Simulation summary

zinc blende gallium monoarsenide, vacancy-Si pair (v_{As}–Si_{Ga}), total magnetic moment 1 μB for q = +1 and 0 μB for q = 0 by HSE06 + one-dimensional multiphonon theory (remark: one charge is never the lowest (negative U); from an extrapolated curve; near or past the s-wave limit, so it only shows fast capture; such values missed their lab check badly, and real capture can be far faster) => direct MPE hole capture cross section at 300 K (initial charge 0) 7.5e-14 cm², direct MPE hole capture cross section at 150 K (initial charge 0) 1.3e-13 cm², direct MPE hole capture cross section at 450 K (initial charge 0) 5.3e-14 cm², hole capture coefficient Cp at 300 K by direct multiphonon capture, initial charge state 0 1.1e-06 cm³/s, thermal activation energy of σp near 300 K, hole capture by the defect in charge state 0 -0.02 eV
clean (110) surface of tungsten, reaction Hf(NMe2)4 → C8H23HfN4* + H* (by C-H scission; Hf(NMe2)4 = tetrakis(dimethylamido)hafnium) at a full inhibitor layer of trimethoxy(propyl)silane (bound by Si(nPr)(OMe)3 → SiC5H13O2* + CH2O* + ½ H2; 2.0 per nm²), surface cell area 1.48 nm² by optB88-vdW//r2SCAN+rVV10 (remark: not checked against measurements; an unconfirmed saddle; the inhibitors move aside, over an unknown barrier) => transition-state energy relative to the separated reactants 0.45 eV, activation energy from the adsorbed state 1.54 eV, ETS(inhibited) − ETS(uninhibited), each at its best site 3.37 eV
clean AlAs(110), band of the rock of CH3 bonded to C (mixed with the C-C stretch of CH3 bonded to C; the 3rd highest in wavenumber of 3 such; 3 modes per cell) at the reacting site after the step AsH2C(CH3)3(g) → AsHC(CH3)3* + H* (at two bonded surface atoms (bare Al and bare As)), 1.4 nm² surface cell by rev-vdW-DF2 (remark: the product may have lower forms) => mean harmonic wavenumber weighted by IR intensity 925 cm⁻¹
the reactant complex of the gas-phase reaction Ru(C2H5)Cp(CO) + cyclo[NHSiH2NHSiH2] → RuH(cyclo[NSiH2NHSiH2])(C2H5)Cp(CO), singlet; second reactant: a molecular model of a silazane ring of two Si; surface modeled: silicon nitride by ωB97X-D3(BJ) => distance between the H and N atoms whose bond is broken in the reaction 1.00 angstrom, Mayer bond order for the hydrogen–nitrogen bond that undergoes cleavage in the reaction 0.94, Ru–H distance (bond formed in the reaction) 3.81 angstrom, Ru-H Mayer bond order (bond formed by the reaction) 0.00, Ru–N distance (bond formed in the reaction) 3.50 angstrom, Ru-N Mayer bond order (bond formed by the reaction) 0.00
the reaction CH3NC(CH3)N* → CH3NC(CH2)N* + H* on Al-terminated RuAl(100) by harmonic transition-state theory on optB88-vdW//rev-vdW-DF2 (remark: the same calculation in rev-vdW-DF2 missed its lab check on barriers; the program warned about an electronic state) => log10 k_fwd (s⁻¹) at 200 °C -0.8, log10 k_fwd (s⁻¹) at 300 °C 1.4, log10 k_fwd (s⁻¹) at 400 °C 3.0
indium zinc oxide (amorphous, 1 In per 1 Zn), O atom (neighbours Zn at 1.87 Å (which has 4 O), Zn at 2.00 Å (4 O), In at 2.23 Å (5 O), In at 2.40 Å (6 O)), non-defective cell, melt-quench realization 1, spectrum broadened by 1 eV, photon energies calibrated using the experimental ZnO peak by r2SCAN with half a core hole (remark: not checked against measurements; a learned potential made the glass) => O K-edge absorption cross section at the 1st of 3 peaks 0.93 Mb, oxygen K-edge photoabsorption cross section at peak 2 of 3 1.03 Mb, O K-edge NEXAFS cross section at the 3rd of 3 maxima 0.55 Mb
OH-terminated α-cristobalite SiO2(101) with 4.9 OH nm⁻² as single silanols, reaction O-H* + SiMe3(NHSiMe3) → O-SiMe2(NHSiMe3)* + CH4 (first ligand exchange), cell area 1.63 nm² by r2SCAN+rVV10 => post-reaction bond distance R(Si-O) of the newly formed bond 1.64 angstrom
otherwise H-covered Si(110), reaction Si3H8(g) → Si2H5* + SiH3* (dissociative adsorption) at two bonded surface atoms (bare Si and bare Si), 1.25 nm² cell by RPBE//r2SCAN+rVV10 (remark: not checked against measurements) => pre-reaction adsorption energy, negative when bound 0.24 eV, reaction energy relative to the separated reactants -1.37 eV
tBuNH2 adsorbed on bare anatase TiO2(101), not dissociated, surface concentration 0.86E14 cm-2 by RPBE-D3//r2SCAN+rVV10 => ΔE_ads (negative means binding) -1.47 eV
amorphous InGaZnO4 of low density (5.24 g/cm³), O atom (bonded to 2 In and 2 Zn; 3.54 Å from the defect) at an O vacancy (charge 0; the missing O was bonded to 2 In and 1 Zn; nearest metals In at 1.6 Å, In at 1.7 Å, Zn at 2.2 Å, Ga at 3.2 Å and Zn at 3.3 Å) by r²SCAN (remark: not checked against measurements; a learned potential made the glass; with the core hole its sign may differ) => initial-state O 1s core-level shift (CLS) from the mean O binding energy in the defect-free film 0.43 eV, initial-state chemical shift of the O 1s XPS binding energy from the same atom's defect-free value -0.13 eV
the aqueous oxidation of the Ge-H bond of GeH(SiH3)2-H (a cluster model of SiGe) by H2O2, 3 further explicit waters, etchant at 1 mol/L, one-step oxidation by LC-ωPBE-D3(BJ)/SMD//B3LYP-D4 (remark: this method missed its lab check) => reactant-complex free energy at 25 °C, referenced to the free reactants 28.2 kJ mol⁻¹, free energy barrier from the separated reactants at 25 °C for forming Ge–O and H–O bonds and breaking Ge–H and O–O bonds with transfer of 4 H 185.9 kJ mol⁻¹, Gibbs free energy of the product complex relative to the separated reactants at 25 °C -330.4 kJ mol⁻¹
AuIn2Na in #63, geometry optimized at the r²SCAN level, axis convention a < c < b by PBEsol + Boltzmann transport with a constant mean free path (remark: not checked against measurements) => transverse orbital magnetoresistance Δρ/ρ at Bλ = 100 T nm (averaged over three axes) 2.8 %, transverse orbital magnetoresistance Δρ/ρ at Bλ = 1000 T nm (averaged over three axes) 57 %, three-axis-averaged longitudinal orbital magnetoresistance at Bλ = 100 T·nm 1.4 %, three-axis-averaged longitudinal orbital magnetoresistance at Bλ = 1000 T·nm 28 %
dissociation of adsorbed MoOI into adsorbed MoO and I on Mo(111) by harmonic transition-state theory on rev-vdW-DF2 (remark: this method missed its lab check on barriers) => log10 k_fwd (s⁻¹) at 200 °C 6.5, log10 k_fwd (s⁻¹) at 300 °C 7.5, log10 k_fwd (s⁻¹) at 400 °C 8.2, log10 of the backward rate constant in site⁻¹ s⁻¹ at 300 °C and unit coverages 7.0
Ti(0001) with 0.8 Cl per nm² on its terrace, etch step *Ti + *Cl → TiCl(g) (the Ti is an adatom, and takes Cl from the terrace), 1.19 nm² cell by r2SCAN+rVV10 (remark: not checked against measurements; r2SCAN+rVV10's magnetism here may be an artefact; the open-shell product is less sure; the saddle may be that of another motion) => overall energy barrier, desorption included (largest energy rise from any state to any later state) 4.54 eV
clean (0001) surface of ruthenium, reaction MoCl5 → MoCl5* (between the inhibitors) at a full inhibitor layer of ethanol (bound by EtOH → C2H5O* + ½ H2; 5.7 per nm²), surface cell area 1.57 nm² by rev-vdW-DF2//r2SCAN+rVV10 (remark: not checked against measurements; the inhibitors move aside, over an unknown barrier; the top may be a constrained point on the way into the layer) => transition-state energy relative to the separated reactants -1.10 eV
gallium zinc oxide (amorphous, 2 Ga per 1 Zn), Zn atom (bonded to 4 O; 3.91 Å from the defect) at an O vacancy holding one H (charge -1; as H on metal; the missing O was bonded to 2 Ga and 1 Zn; nearest metals Ga at 1.4 Å, Zn at 1.5 Å, Ga at 2.1 Å, Zn at 3.1 Å and Ga at 3.3 Å) by r²SCAN (remark: not checked against measurements; a learned potential made the glass; metals trap two of the electrons, and in HSE06 such forms are almost never as stable as charge +1; without the cell's charged background, about 0.2 eV higher per unit of positive charge; with the core hole its sign may differ) => initial-state Zn 1s core-level shift (CLS) from the mean Zn binding energy in the defect-free film -0.12 eV, initial-state chemical shift of the Zn 1s XPS binding energy from the same atom's defect-free value -0.20 eV
product complex of the gas-phase reaction WF6 + Si(OH)(CH3)(OSiH3)2 → W(OSi(CH3)(OSiH3)2)F5 + HF, singlet; second reactant: a molecular model of a silanol beside a methyl; surface modeled: a low-k organosilicate by PW6B95-D3(BJ)//ωB97X-D3(BJ) (remark: not checked against measurements) => 298 K enthalpy referenced to the isolated reactants -57.2 kJ mol⁻¹
polar orthorhombic (Pca21) ZrO2 with Y on 6.25% of the cation sites, Si on 3.12% of the cation sites and compensating vacancies on 1.56% of the O sites, stress-free, one quasi-random Zr29Y2SiO63 cell by HSE06 => average clamped static dielectric constant 25.6, κ along the long axis a (static, fixed strain) 20.8, static relative permittivity εr along the b axis at constant strain 26.7, εcc(0) at fixed strain, c being the polar axis 29.3
zinc blende Si0.5Ge0.5, F interstitial, chemically ordered alloy, most stable configuration on the diffusion path by HSE06 (remark: not checked against measurements) => algebraically smallest eigenvalue of Pij, the elastic dipole tensor, in the -1 charge state with EF at the valence-band edge (positive if the crystal expands) 1.4 eV, middle of the three eigenvalues of the elastic dipole P, charge state q = -1, Fermi level pinned at the VBM, P > 0 for expansion 4.1 eV, largest principal value of the elastic dipole tensor in charge state -1 with the Fermi level at the VBM (positive for lattice expansion) 4.1 eV
freestanding (011)-oriented antipolar Pbca ZrO2 thin film with a thickness of 8 cation layers, indexed in a 10.1 × 5.3 × 5.1 Å basis, double-sided H2O adsorption, 6 per side per 74 Å² cell by r2SCAN+rVV10 (remark: this method missed its lab check) => specific surface energy (mean of both faces, relative to the crystal and free H2O at 0 K) -0.1 J/m², energy of adsorption on the initially bare film, per H2O (negative when energetically favoured) -1.574 eV
the gas-phase dissociation Ti(vinyl)Cl3 → Ti(vinyl)Cl2 + Cl by CCSD(T)//ωB97X-D3(BJ) (remark: not checked against measurements; some of this molecule's thresholds have a large triples correction) => bond dissociation energy D_0 4.12 eV
second transition state in the aqueous cleavage of the Si-As bond of SiH2(OH)-AsH2 (a cluster model of arsenic-doped silicon) by F⁻, 3 further explicit waters, etchant at 1 mol/L, associative path; at this point: Si-As breaks by ωB97M-V/SMD//B3LYP-D4 => WBI of the Si–As bond to the leaving group 0.22, central Si atomic charge (IAO) 1.37 e, IAO atomic charge on the departing As atom -0.66 e
a-Si3N4 surface bearing 4.3 NH2 groups and 4.3 NH groups per nm², WF6 adsorbed on a full inhibitor layer of acetic acid (bound by AcOH + NH2* → C2H3O2* + NH3; 4.3 per nm²), less one molecule per cell,, surface cell area 1.16 nm², p = 10 Pa by transition-state theory on rev-vdW-DF2//r2SCAN+rVV10 (remark: not checked against measurements; one patch of a glass that a learned potential made; the slab has a lower form; with estimated vibrations) => common logarithm of the fraction of sites occupied by the intact molecule at equilibrium at 400 °C, disregarding reactions -9.9
a-AlOF, reaction Al(HCOO)* + F* + HCOOH(g) → Al(HCOO)2* + HF(g) at a top Al atom (originally bonded to 4 F and 2 O), reconstructed surface, 1.39 nm² cell by HSE06-D3(BJ)//r2SCAN+rVV10 (remark: not checked against measurements; a state may be metastable; one site of one small amorphous model) => ΔE of ligand uptake 0.00 eV